Ba<sub>2</sub>Ni<sub>5</sub>Zn<sub>12</sub> (R-3m, no. 166)
functional: r2SCAN
Ba 5p PDOS per atom integrated over occupied states: 6.0
mean energy of the filled barium 5p states measured from the Fermi level: -13.61 eV
Ni 3d PDOS per atom integrated over occupied states: 9.1
mean energy of the filled nickel 3d states measured from the Fermi level: -1.69 eV
Zn 3d PDOS per atom integrated over occupied states: 10
mean energy of the filled zinc 3d states measured from the Fermi level: -7.48 eV

Zr<sub>2</sub>NbPt (Ama2, no. 40)
functional: r2SCAN
Zr 4d PDOS per atom integrated over occupied states: 3.1
mean energy of the filled zirconium 4d states measured from the Fermi level: -1.72 eV
Nb 4d PDOS per atom integrated over occupied states: 4.2
mean energy of the filled niobium 4d states measured from the Fermi level: -1.66 eV
Pt 5d PDOS per atom integrated over occupied states: 8.8
mean energy of the filled platinum 5d states measured from the Fermi level: -3.83 eV

Na<sub>2</sub>Pb<sub>3</sub>ThSe<sub>6</sub> (C2/m, no. 12)
functional: r2SCAN+rVV10
Pb 6s PDOS per atom integrated over occupied states: 2.0
DOS-weighted average of E − E<sub>VBM</sub> over occupied Pb 6s states: -7.05 eV
Pb 6p PDOS per atom integrated over occupied states: 1.5
Th 6d PDOS per atom integrated over occupied states: 2.3
Th 5f PDOS per atom integrated over occupied states: 0.6
DOS-weighted average of E − E<sub>VBM</sub> over occupied Th 5f states: -1.35 eV

ZrTa<sub>2</sub>C<sub>2</sub> (Immm, no. 71)
functional: r2SCAN
Zr 4d PDOS per atom integrated over occupied states: 3.0
mean energy of the filled zirconium 4d states measured from the Fermi level: -2.86 eV
Ta 5d PDOS per atom integrated over occupied states: 3.8
mean energy of the filled tantalum 5d states measured from the Fermi level: -3.40 eV
C 2p PDOS per atom integrated over occupied states: 3.3
mean energy of the filled carbon 2p states measured from the Fermi level: -4.33 eV

LiCeOSe (P4/nmm)
functional: r2SCAN
Se 4p PDOS per atom integrated over occupied states: 5.1
DOS-weighted average of E − E<sub>VBM</sub> over occupied Se 4p states: -3.49 eV

CaPtGe (Imm2, no. 44)
functional: r2SCAN
Pt 5d PDOS per atom integrated over occupied states: 9.2
mean energy of the filled platinum 5d states measured from the Fermi level: -3.15 eV
Ge 4s PDOS per atom integrated over occupied states: 1.6
mean energy of the filled germanium 4s states measured from the Fermi level: -8.70 eV
Ge 4p PDOS per atom integrated over occupied states: 3.2
mean energy of the filled germanium 4p states measured from the Fermi level: -3.00 eV

ZrMnFe (Imma)
functional: r2SCAN
Zr 4d PDOS per atom integrated over occupied states: 3.2
mean energy of the filled zirconium 4d states measured from the Fermi level: -1.85 eV
Mn 3d PDOS per atom integrated over occupied states: 5.8
mean energy of the filled manganese 3d states measured from the Fermi level: -1.86 eV
Fe 3d PDOS per atom integrated over occupied states: 6.8
mean energy of the filled iron 3d states measured from the Fermi level: -1.93 eV

SrIn<sub>12</sub>Bi<sub>6</sub> (R-3, no. 148)
functional: r2SCAN+rVV10
In 5s PDOS per atom integrated over occupied states: 1.3
mean energy of the filled indium 5s states measured from the Fermi level: -4.79 eV
In 5p PDOS per atom integrated over occupied states: 1.7
Bi 6s PDOS per atom integrated over occupied states: 1.8
mean energy of the filled bismuth 6s states measured from the Fermi level: -10.63 eV
Bi 6p PDOS per atom integrated over occupied states: 3.2

SrRuF6 (P-1)
functional: r2SCAN
Ru 4d PDOS per atom integrated over occupied states: 5.6
DOS-weighted average of E − E<sub>VBM</sub> over occupied Ru 4d states: -4.04 eV
F 2p PDOS per atom integrated over occupied states: 5.6
DOS-weighted average of E − E<sub>VBM</sub> over occupied F 2p states: -4.80 eV

NiSc<sub>2</sub>GeO<sub>6</sub> (R3, no. 146)
functional: r2SCAN+U
Ni 3d PDOS per atom integrated over occupied states: 8.2
DOS-weighted average of E − E<sub>VBM</sub> over occupied Ni 3d states: -2.35 eV
Sc 3d PDOS per atom integrated over occupied states: 1.1
DOS-weighted average of E − E<sub>VBM</sub> over occupied Sc 3d states: -2.77 eV
Ge 4s PDOS per atom integrated over occupied states: 0.6
DOS-weighted average of E − E<sub>VBM</sub> over occupied Ge 4s states: -7.41 eV

C<sub>5</sub>H<sub>8</sub>N<sub>2</sub>O<sub>3</sub> (P2<sub>1</sub>, no. 4)
functional: r2SCAN+rVV10
C 2p PDOS per atom integrated over occupied states: 2.4
DOS-weighted average of E − E<sub>VBM</sub> over occupied C 2p states: -5.50 eV
H 1s PDOS per atom integrated over occupied states: 0.6
DOS-weighted average of E − E<sub>VBM</sub> over occupied H 1s states: -5.69 eV
O 2p PDOS per atom integrated over occupied states: 4.7
DOS-weighted average of E − E<sub>VBM</sub> over occupied O 2p states: -3.01 eV

V4GaGeN2 (P-6m2)
functional: r2SCAN
V 3d PDOS per atom integrated over occupied states: 3.8
mean energy of the filled vanadium 3d states measured from the Fermi level: -2.60 eV
Ga 4s PDOS per atom integrated over occupied states: 1.2
mean energy of the filled gallium 4s states measured from the Fermi level: -6.60 eV
Ga 4p PDOS per atom integrated over occupied states: 2.3
mean energy of the filled gallium 4p states measured from the Fermi level: -3.38 eV

Ca<sub>2</sub>PdPt<sub>4</sub>Ga<sub>3</sub> (P-4m2, no. 115)
functional: r2SCAN
Ga 4p PDOS per atom integrated over occupied states: 2.3
mean energy of the filled gallium 4p states measured from the Fermi level: -3.62 eV

BaInSn (P6<sub>3</sub>/mmc, no. 194)
functional: r2SCAN
Ba 5p PDOS per atom integrated over occupied states: 6.0
mean energy of the filled barium 5p states measured from the Fermi level: -14.19 eV
In 5s PDOS per atom integrated over occupied states: 1.3
mean energy of the filled indium 5s states measured from the Fermi level: -5.84 eV
In 5p PDOS per atom integrated over occupied states: 2.3
mean energy of the filled indium 5p states measured from the Fermi level: -2.83 eV

SrPd8Ga4 (I4/mmm)
functional: r2SCAN
Pd 4d PDOS per atom integrated over occupied states: 9.4
mean energy of the filled palladium 4d states measured from the Fermi level: -2.98 eV
Ga 4s PDOS per atom integrated over occupied states: 1.1
mean energy of the filled gallium 4s states measured from the Fermi level: -7.30 eV
Ga 4p PDOS per atom integrated over occupied states: 2.2
mean energy of the filled gallium 4p states measured from the Fermi level: -3.87 eV

neodymium orthoferrite perovskite
functional: r2SCAN+U
Nd 5d PDOS per atom integrated over occupied states: 1.2
DOS-weighted average of E − E<sub>VBM</sub> over occupied Nd 5d states: -3.01 eV
Fe 3d PDOS per atom integrated over occupied states: 5.7
DOS-weighted average of E − E<sub>VBM</sub> over occupied Fe 3d states: -5.46 eV
O 2p PDOS per atom integrated over occupied states: 5.0
DOS-weighted average of E − E<sub>VBM</sub> over occupied O 2p states: -2.47 eV